Calculated properties

Task: estimate the r2SCAN+rVV10//rev-vdW-DF2 result for the reaction HI* → H* + I* on Ni/Si-terminated NiSi(010) (axes b < a < c) (remark: not checked against measurements).
Answer: reaction energy (each species adsorbed separately) -1.86 eV

Q: What does optB88-vdW//rev-vdW-DF2 give for the bond scission of adsorbed Al(CH$_3$)$_2$Br that gives Al(CH$_3$)$_2$* and Br* on molybdenum (111) (remark: this method puts whole depositions too far uphill)?
A: The reaction energy (each species adsorbed separately) is -0.24 eV.

Q: What does RPBE//r2SCAN+rVV10 give for the reaction H* + H* → H2(g) (recombinative desorption) at neighbouring atoms of two dimers in one row (Si-H and Si-H) on otherwise clean silicon (001) surface with 2×1 periodicity and a single phosphorus atom immediately below the reaction site (periodic surface cell, 2.36 nm²) (remark: not checked against measurements; a bare dimer is flat rather than buckled in some state)?
A: The reaction energy (to the separated products) is 1.62 eV and the reaction energy (to the adsorbed products, before desorption) is 2.22 eV.

Q: What does RPBE//rev-vdW-DF2 give for the surface reaction BOC(CF$_3$)(CHC(CF$_3$)(O))(ads) → hfac(ads) + B(ads) on Cu(111) (hfac: hexafluoroacetylacetonate) (remark: not checked against measurements)?
A: The reaction energy (each species adsorbed separately) is 1.99 eV.

Q: What does RPBE//rev-vdW-DF2 give for the reaction Ru(dmbd)* → Ru(CH3C(CH)C(CH2)CH3)* + H* on Ru(0001) (dmbd: 2,3-dimethylbutadiene) (remark: this method puts whole depositions too far uphill)?
A: The reaction energy (each species adsorbed separately) is 0.38 eV.

Q: What does r2SCAN+rVV10//rev-vdW-DF2 give for the reaction Ni(Me-amd)2* → Ni(Me-amd)* + Me-amd* on Al/Ni-terminated NiAl(110) (Me-amd: N,N'-dimethylacetamidinate) (remark: this method puts whole depositions too far uphill)?
A: The reaction energy (each species adsorbed separately) is 0.05 eV.

Task: estimate the optB88-vdW//rev-vdW-DF2 result for the dissociation of adsorbed C$_2$H$_5$ into adsorbed CH$_3$CH and H on the Co/Si-terminated CoSi(100) surface (remark: not checked against measurements).
Answer: reaction energy (each species adsorbed separately) 0.38 eV

Q: What does RPBE//rev-vdW-DF2 give for the reaction HBr* → Br* + H* on Si-terminated TiSi(210) (axes b < c < a) (remark: not checked against measurements)?
A: The reaction energy (each species adsorbed separately) is -1.16 eV.